crystal  system  theory  remark  result
MoCpN(CO)2 adsorbed on Mo(110)  -  rev-vdW-DF2  -  Bader charge on the adsorbate (net) -2.79 e; Δφ on adsorption at 1.75 nm² per adsorbate -0.55 eV; highest-frequency harmonic mode of the adsorbate 3161 cm⁻¹
cyclic CCCH2CH2CCCHCH adsorbed on the Ru(0001) surface  -  rev-vdW-DF2  -  Bader charge on the adsorbate (net) -0.95 e; Δφ on adsorption at 1.02 nm² per adsorbate -0.93 eV; highest-frequency harmonic mode of the adsorbate 3069 cm⁻¹
single Ir adatom on Si(111), with one CH3 on each top Si atom  unreacted with the surface  r2SCAN+rVV10  this method missed its lab check; may include a change of the surface itself; an atom lies within the surface; rests on an intact structure that is metastable against reacting with the surface  energy gain on adsorption of an isolated atom, E(slab) + E(free atom) − E(adatom/slab) 3.72 eV
isolated neutral Ge–W diatomic system  pair energy minus the sum of the isolated-atom energies, lowest state found  scalar-relativistic MP2  not checked against measurements; lacks spin-orbit coupling, which matters here  interaction potential at an internuclear distance of 1 Å 176.0 eV; interaction potential at an internuclear distance of 1.1 Å 111.0 eV; interaction potential at an internuclear distance of 1.2 Å 70.43 eV; interaction potential at an internuclear distance of 1.4 Å 27.63 eV; interaction potential at an internuclear distance of 1.5 Å 16.58 eV; interaction potential at an internuclear distance of 1.6 Å 9.413 eV